Computed values

Pt<sub>7</sub>Mn (I4/mmm) by PBEsol+DMFT -> max. long-lived d moment (PM state) 4.153 μB, largest instantaneous d-shell magnetic moment 4.233 μB
GaAlHgNi<sub>3</sub> (Pmmm) by PBEsol+DMFT -> max. long-lived d moment (PM state) 0.061 μB, largest instantaneous d-shell magnetic moment 0.949 μB, ratio of the quasiparticle effective mass to the band mass 1.236
NiOF3 (C2/m) by PBEsol+DMFT (remark: doubtful: the run may have ended in a false, metastable or unconverged electronic or spin state) -> max. long-lived d moment (PM state) 1.882 μB, largest instantaneous d-shell magnetic moment 1.912 μB
MnFe<sub>2</sub> (C2/m), +3% uniaxial deformation along [010], cell otherwise fixed by PBEsol+DMFT -> max. long-lived d moment (PM state) 0.934 μB, largest instantaneous d-shell magnetic moment 2.281 μB, ratio of the quasiparticle effective mass to the band mass 2.172
PtNi6Au (P4/mmm) by PBEsol+DMFT -> max. long-lived d moment (PM state) 0.382 μB, largest instantaneous d-shell magnetic moment 1.049 μB, ratio of the quasiparticle effective mass to the band mass 2.232
CuSrTeO<sub>6</sub> (P-31c), under biaxial strain of +2.4% in the (0001) plane, other dimensions fixed by PBEsol+DMFT -> max. long-lived d moment (PM state) 0.249 μB, largest instantaneous d-shell magnetic moment 0.971 μB, ratio of the quasiparticle effective mass to the band mass 1.254
Ga<sub>2</sub>Ni<sub>3</sub>IrRe<sub>2</sub> (P-4m2) by PBEsol+DMFT -> max. long-lived d moment (PM state) 0.066 μB, largest instantaneous d-shell magnetic moment 1.046 μB, ratio of the quasiparticle effective mass to the band mass 1.098
Co<sub>3</sub>FeSc<sub>2</sub> (R-3m) by PBEsol+DMFT -> max. long-lived d moment (PM state) 1.224 μB, largest instantaneous d-shell magnetic moment 2.070 μB, ratio of the quasiparticle effective mass to the band mass 2.132
MnP-type molybdenum monoarsenide by PBEsol+DMFT -> max. long-lived d moment (PM state) 0.148 μB, largest instantaneous d-shell magnetic moment 1.762 μB, ratio of the quasiparticle effective mass to the band mass 1.143
murdochite-type MnMg<sub>6</sub>O<sub>8</sub>, uniaxially strained by -0.5% along [001] by PBEsol+DMFT -> max. long-lived d moment (PM state) 2.989 μB, largest instantaneous d-shell magnetic moment 3.191 μB
V2GaS4 (I41/amd), +1% uniaxial strain along [110] by PBEsol+DMFT -> max. long-lived d moment (PM state) 2.359 μB, largest instantaneous d-shell magnetic moment 2.671 μB
La2NiO4 (I4/mmm) by PBEsol+DMFT (remark: not the ground state) -> max. long-lived d moment (PM state) 1.825 μB, largest instantaneous d-shell magnetic moment 1.881 μB
Al<sub>5</sub>Ti<sub>4</sub>Sc (P4/mmm) by PBEsol+DMFT -> max. long-lived d moment (PM state) 0.294 μB, largest instantaneous d-shell magnetic moment 1.660 μB, ratio of the quasiparticle effective mass to the band mass 1.230
Co<sub>4</sub>RuZr (F-43m), -1% (001) biaxial strain by PBEsol+DMFT -> max. long-lived d moment (PM state) 0.551 μB, largest instantaneous d-shell magnetic moment 1.558 μB, ratio of the quasiparticle effective mass to the band mass 1.750
Al<sub>3</sub>Co<sub>4</sub>Nb (I4/mmm), +2% (001) biaxial strain by PBEsol+DMFT -> max. long-lived d moment (PM state) 0.356 μB, largest instantaneous d-shell magnetic moment 1.703 μB, ratio of the quasiparticle effective mass to the band mass 1.685
ZrMoSn2S8 (C2/m) by PBEsol+DMFT -> max. long-lived d moment (PM state) 1.153 μB, largest instantaneous d-shell magnetic moment 2.032 μB
FeGa4Al (I4/mcm), +3% uniaxial strain along [110] by PBEsol+DMFT -> max. long-lived d moment (PM state) 0.512 μB, largest instantaneous d-shell magnetic moment 1.732 μB, ratio of the quasiparticle effective mass to the band mass 1.405
Pb<sub>2</sub>RuCaO<sub>6</sub> (R-3), +4.5% uniaxial deformation along [1-100], cell otherwise fixed by PBEsol+DMFT -> max. long-lived d moment (PM state) 1.335 μB, largest instantaneous d-shell magnetic moment 2.076 μB
SnPd<sub>2</sub>SrP (I4mm), -2.4% (001) biaxial strain by PBEsol+DMFT -> max. long-lived d moment (PM state) 0.016 μB, largest instantaneous d-shell magnetic moment 0.687 μB, ratio of the quasiparticle effective mass to the band mass 1.015
chromium(III) selenide (P-31c), +3% (0001) biaxial strain by PBEsol+DMFT -> max. long-lived d moment (PM state) 3.300 μB, largest instantaneous d-shell magnetic moment 3.525 μB
MnVSrP<sub>2</sub> (I-4m2) by PBEsol+DMFT -> max. long-lived d moment (PM state) 1.814 μB, largest instantaneous d-shell magnetic moment 2.552 μB
Al<sub>2</sub>NiCoIr<sub>2</sub>Hf<sub>2</sub> (P-4m2), +2% uniaxial deformation along [100], cell otherwise fixed by PBEsol+DMFT -> max. long-lived d moment (PM state) 0.762 μB, largest instantaneous d-shell magnetic moment 1.541 μB, ratio of the quasiparticle effective mass to the band mass 1.895
calcium nickel nitride (P4/mmm), uniaxially strained by +1.6% along [001] by PBEsol+DMFT -> max. long-lived d moment (PM state) 0.193 μB, largest instantaneous d-shell magnetic moment 1.029 μB, ratio of the quasiparticle effective mass to the band mass 1.565
TaVSiC<sub>3</sub> (P3m1), uniaxially strained by -1% along [1-100] by PBEsol+DMFT -> max. long-lived d moment (PM state) 0.187 μB, largest instantaneous d-shell magnetic moment 1.700 μB, ratio of the quasiparticle effective mass to the band mass 1.115